First-principles data

Cr3Nb5Se20 [Pm] / r2SCAN+rVV10 / DOS(EF) 0.20 per eV per atom
In2Se3 [C2/m] / r2SCAN+rVV10 shifted to the HSE06 gap / calculated optical absorption onset relative to Eg 0.21 eV / photon energy at which the direct absorption coefficient reaches 10 μm⁻¹ 2.08 eV / α_dir(589 nm) 10 per μm / ideal PCE at 0.5 μm absorber thickness (direct transitions only) 25.8 %
Rb3Mn2I2Cl5 [I4/mmm] / r2SCAN+U+rVV10 / size of the spin moment per manganese atom with spin-orbit interaction included 4.47 Bohr magnetons
Na3B3O4(OH)4 [Cc] / r2SCAN shifted to the HSE06 gap / photon energy at which the direct absorption coefficient reaches 1 μm⁻¹ 7.02 eV / calculated optical absorption onset relative to Eg 0.35 eV / photon energy at which the direct absorption coefficient reaches 10 μm⁻¹ 8.27 eV / α_dir(589 nm) 0.00 per μm / ideal PCE at 0.5 μm absorber thickness (direct transitions only) 0.0 %
Sr2Zn3Ga [Cm] / r²SCAN / ε2 at 3 eV excluding the intraband (Drude) term 8.9 / ε2 at 5 eV excluding the intraband (Drude) term 3.6
Ta3Pt2N [P4132] / r²SCAN / reflectivity at 450 nm 51 % / reflectivity at 550 nm 50 % / reflectivity at 633 nm 55 % / reflectivity at 650 nm 55 %
MoNi12Ga3 [P4/mmm] / r²SCAN / nearest-neighbour bond length d(Ni–Ga) 2.47 Å / distance between nearest nickel atoms 2.49 Å / nearest-neighbour bond length d(Mo–Ni) 2.51 Å
PtSe2F [P-1] / r2SCAN+rVV10 / average partial charge on platinum by Bader partitioning 0.08 e / average partial charge on selenium by Bader partitioning 0.28 e / average partial charge on fluorine by Bader partitioning -0.64 e
K2Pt(PO4)2 [P-3] / r²SCAN / average Bader volume of K 19.5 Å³ / average Bader volume of Pt 12.1 Å³ / average Bader volume of P 2.9 Å³ / average Bader volume of O 14.9 Å³
LaPd4Al [Cmmm] / r²SCAN / CIE 1976 lightness 80 / a* coordinate in CIELAB color space 0.00 / b* 5 / chroma in the CIE L*a*b* colour space 5
Sr2FeScO5 [Cmc21] / r²SCAN / magnetic ordering temperature in the mean-field approximation 524 K / paramagnetic Curie–Weiss temperature -528 K / magnon bandwidth W 58 meV / maximum magnon velocity 29 km/s
La6Ir3Te [P21/m], 193Ir Mössbauer spectroscopy / r²SCAN / average isomer shift relative to Ir metal 3.42 mm/s
Ca3Y3AgS8 [R-3m] / r²SCAN / average partial charge on silver by Bader partitioning 0.43 e / average partial charge on calcium by Bader partitioning 1.53 e / average partial charge on yttrium by Bader partitioning 2.03 e / average partial charge on sulfur by Bader partitioning -1.39 e
Sr2Pt3AuGe4 [P-4m2] / r²SCAN / Pt 5d orbital occupancy per atom 9.1 / centroid of the occupied Pt 5d PDOS (EF = 0) -3.70 eV / Au 5d orbital occupancy per atom 9.6 / centroid of the occupied Au 5d PDOS (EF = 0) -5.25 eV / Ge 4s orbital occupancy per atom 1.6 / centroid of the occupied Ge 4s PDOS (EF = 0) -8.92 eV
CsTlZnCl4 [P21/m] / r2SCAN+rVV10 / calculated min. direct gap (incl. SOC) 3.89 eV
ScHf2AlC [P4/mmm] / r²SCAN / plasma frequency 3.95 eV / RMS Fermi velocity 5.10 ×10⁵ m/s / ρλ 16.2 ×10⁻¹⁶ Ω m² / ωp,min 3.90 eV / max. plasma freq. 4.04 eV / resistivity–mean free path product along the best axis 15.6 ×10⁻¹⁶ Ω m²
La4CoO8 [Cmmm] / r2SCAN + SOC / anisotropy constant K 0.18 MJ/m³ / magnetocrystalline energy 0.20 meV per magnetic atom / net spin magnetization 0.06 T
C32H30Ag2N4O8 [P-1] / r2SCAN+rVV10 shifted to the HSE06 gap / refractive index at 589 nm in a direction 36° from the a axis 1.72 / refractive index at 589 nm for light polarized at 54° to b 1.83 / refractive index at 4° from [001] at a wavelength of 589 nm 2.18
Ba3AgAu [Pnma] / r²SCAN / formation energy from the elements -0.41 eV per atom
armstrongite (CaZrSi6O15·2H2O) / r²SCAN / E above hull 8 meV per atom / cohesive energy Ec 5.95 eV per atom / density ρ 2.56 g/cm³
Li3Fe2(AsO4)3 [P21/c] / r2SCAN+U / effective density of states in the valence band at room temperature 6.1e+20 per cm³ / energy separation to the next valence band of the same spin 0.00 eV / energy distance to the opposite-spin VBM 0.06 eV
HfRhPtZn [F-43m] / r²SCAN / volume per atom 15.7 A^3/atom
K3Pr2HoS6 [C2/m] / r2SCAN+rVV10 / formation energy from the elements -2.15 eV per atom
AlGeS [R-3m] / r2SCAN+rVV10 / VB1–VB2 splitting 0.00 eV